When the transfer of one chlorine atom from adsorbed Al(acac)Cl₂ to the Al/Co-terminated CoAl(110) surface to form adsorbed Al(acac)Cl (acac: acetylacetonate) is calculated with harmonic transition-state theory on r2SCAN+rVV10//rev-vdW-DF2 (remark: the same calculation in rev-vdW-DF2 missed its lab check on barriers; the saddle has no imaginary mode on a rigid slab; the slab's lower magnetic state isn't used), the log10 of the rate constant of the forward reaction in s⁻¹ at 200 °C is 7.7, the log10 of the rate constant of the forward reaction in s⁻¹ at 300 °C is 8.5, the log10 of the rate constant of the forward reaction in s⁻¹ at 400 °C is 9.0 and the log₁₀ of the surface reaction probability per collision from the gas phase at 300 °C is 0.0.